Calculated properties

At the DFT (PBEsol) level, perovskite SrTiO3 with 1 Sr replaced by Ca and 1 Ti by Zr in a supercell of 8 formula units (one quasi-random cell, stress-free, space group P1, pseudocubic axes a ≤ b ≤ c) (remark: not checked against measurements; the perovskite cell's tilts and polarity may come from its cation order) shows an average cation–anion–cation bond angle between linked octahedra of 164.9 deg.